First-principles data

## Mo(110) surface with a 1/2 ML (2×1) oxygen overlayer in threefold sites, C atom (in C2H5Zn; bonded to 3 H and C) of reacted ZnEt2 (split into C2H5Zn (on Mo) and C2H5 (on Mo)), coverage = 0.89/nm2
r2SCAN ΔSCF on r2SCAN+rVV10 geometries results
remark: its lab check passed, but had no case like this; other products may be lower
C 1s core-electron binding energy (CEBE) from EF on a scale anchored to one measured line: 284.19 eV

## gaseous HfH3Cl⁻, doublet, anion of: chlorotrihydridohafnium
ωB97X-D3(BJ) results
zero-point energy: 0.422 eV
lowest vibrational frequency in the harmonic approximation: 240 cm-1
ω_max (harmonic): 1562 cm-1

## amorphous indium zinc oxide with an atomic In:Zn ratio of 1:3, O atom (neighbours Zn at 1.92 Å (which has 3 O), Zn at 2.05 Å (4 O), Zn at 2.06 Å (4 O), In at 2.18 Å (5 O); 2.78 Å from the defect) at an O vacancy (charge +2; the missing O was bonded to 4 Zn; nearest metals Zn at 2.4 Å, Zn at 2.5 Å, Zn at 2.5 Å, Zn at 2.6 Å and Zn at 2.8 Å), broadening = 1 eV, energy calibrated to expt. ZnO peak
r2SCAN with a full core hole results
remark: such values missed their lab check; a learned potential made the glass
oxygen K-edge photoabsorption onset (defined by σ reaching 0.25 Mb): 531.77 eV
centre of gravity of the oxygen K-edge X-ray absorption spectrum over 528–548 eV: 538.61 eV
energy position of peak 1 of 4 in the O K-edge X-ray absorption near-edge structure: 533.4 eV
absorption peak position E_peak at the O K edge (peak 2 of 4): 538.3 eV
O K-edge absorption peak energy (3rd of 4 peaks): 540.8 eV
oxygen K-edge absorption peak energy (4th of 4 peaks): 546.5 eV

## the gas-phase dissociation GaMe2(NC4H8) → GaMe(NC4H8) + CH3, ligand: pyrrolidino
B2GP-PLYP-D3(BJ)//ωB97X-D3(BJ) results
remark: not checked against measurements
bond cleavage energy at 0 K: 3.23 eV

## Mn(CO)5 → Mn(CO)4 + CO (gas phase)
PBE0-D3(BJ)//ωB97X-D3(BJ) results
remark: not checked against measurements; the double hybrid and the other functionals disagree; a ground state's spin is unsure
bond cleavage energy at 0 K: 1.84 eV

## amorphous SiO2 with 4.1 OH per nm², band of the Si-O stretch of O bonded to Hf and Si (the lower in wavenumber of 2 such; one mode per cell) at the reacting site after the step O-H* + O-Hf(NEtMe)3* → (O)2Hf(NEtMe)2* + HNEtMe (earlier: Hf(NEtMe)4 binds at O-H and loses NEtMe as HNEtMe), 1.5 nm² cell
rev-vdW-DF2 results
remark: one small patch, and a learned potential made the glass; the product may have lower forms
⟨d⟩ of the stretching bonds: 1.624 Å

## a-InGaZnO4 (low density, 5.24 g/cc), O atom (neighbours Ga at 1.86 Å (which has 4 O), Ga at 1.86 Å (4 O), In at 2.11 Å (5 O)), defect-free quenched configuration #1, spectral broadening 1 eV, measured ZnO peak used as the energy calibration standard
LAK with a full core hole on r2SCAN geometries results
remark: not checked against measurements; a learned potential made the glass
O K-edge absorption cross section at the 1st of 2 peaks: 0.88 Mb
O K-edge XANES peak height (absolute cross section, 2nd of 2 peaks): 1.11 Mb

## silicon (111) surface, initially bare with a (2×2) adatom and rest-atom structure, with 11.7 × 10¹⁴ H atoms/cm² adsorbed, reaction H(g) → H(surface), in-plane supercell area: 1.53 nm2
HSE06//r2SCAN+rVV10 results
remark: r2SCAN+rVV10 missed its lab check on metals; a rebuilt layer, which a real surface needn't reach
mean differential reaction energy over the range from zero to this coverage: -3.01 eV